{"compound": "Ag₂BiPSr₂", "space_group": "#156", "method": "r2SCAN", "density of states N(E) averaged over approximately E_F ± 0.4 eV [states/eV per atom]": 0.078}
{"compound": "Sc3InTi2Zn2N2", "space_group": "Fmmm", "method": "r2SCAN", "density of states N(E) averaged over approximately E_F ± 0.4 eV [states/eV per atom]": 0.596}
{"compound": "A15 triniobium tin", "system": "Sr on the Nb site, on 1 of 24 sublattice sites", "method": "HSEsol", "density of states N(E) averaged over approximately E_F ± 0.4 eV [states/eV per atom]": 0.726}
{"compound": "AgPt₆Sn", "space_group": "#123", "method": "N12", "density of states N(E) averaged over approximately E_F ± 0.4 eV [states/eV per atom]": 0.866}
{"compound": "hexagonal magnesium diboride", "method": "PBEsol", "density of states N(E) averaged over approximately E_F ± 0.4 eV [states/eV per atom]": 0.215}
{"compound": "Sc5In2Al", "space_group": "I4/mmm", "system": "neutral Sc interstitial, 32-atom cell", "method": "vdW-DF2", "density of states N(E) averaged over approximately E_F ± 0.4 eV [states/eV per atom]": 1.173}
{"compound": "CaCo6Sb4", "space_group": "P-6m2", "method": "r2SCAN", "density of states N(E) averaged over approximately E_F ± 0.4 eV [states/eV per atom]": 0.543, "electron spin polarization in an energy window around E_F [%]": -26.77, "largest on-site spin moment [Bohr magnetons]": 1.351}
{"compound": "AlSr", "space_group": "#63", "system": "neutral Al-on-Sr antisite, periodic cell with 32 atoms", "method": "optB88-vdW", "density of states N(E) averaged over approximately E_F ± 0.4 eV [states/eV per atom]": 0.654}